DFT results

formula	space group	case	functional	remark	result
ordered Si3I0.5Br0.5	P2/m	-	r2SCAN+D4	-	magnetic moment per atom 0.0 μ_B/atom
Zr2TlC MAX phase	-	-	PBEsol	-	resistivity ρ at 300 K 14 uOhm cm
BaBi3	Pm-3m	-	PBEsol, fully quasi-harmonic	-	PBEsol orientation-averaged coefficient of linear thermal expansion α at room temperature in the full quasiharmonic approximation 48.2 ppm/°C
ScP2O6F	I-42d	-	PBEsol	without LO-TO splitting	ω_max(Γ) 1304 cm^-1
scheelite-type SmAsO4	-	-	r2SCAN	4f levels left out	calculated minimum direct band gap 4.96 eV
Sr4NiAu	Pmc21	-	r2SCAN	-	transparency bandwidth above the lowest plasmon energy 0.00 eV; energy width of the hyperbolic regime 0.00 eV; chroma 5; L* colour parameter 79; CIELAB a* 5; CIE 1976 colour parameter b* 1
Li4MgIr2	P4/mbm	-	a learned potential, on a structure that the potential relaxed and DFT didn't	-	volume after relaxation with a machine-learning interatomic potential instead of DFT 15.44 Å3/atom; E_f (MLIP energy and geometry, not DFT-relaxed) -0.066 eV atom⁻¹; energy relative to competing phases from a machine-learning potential, on a geometry optimized with the potential but not with DFT 106 meV/atom
Cd3Se2Br2	Pmc21	-	r2SCAN+rVV10	-	volume 31 Å3/atom
LiGaSi2O6 clinopyroxene	C2/c	-	HSE06	-	calculated band gap 6.5 eV
Al2UO6	C2/m	temperature: 300	Boltzmann equation in r2SCAN	-	r²SCAN-calculated mean κph at room temperature 14.7 W m-1 K-1
Ra2TiO4	P21/c	-	r2SCAN	-	magnetic moment per atom 0.0 μ_B/atom
NbO2(OCN)	Pc	-	rev-vdW-DF2	-	mass density 3.08 g/cm³; energy above the lowest-energy combination of other phases 206 meV/atom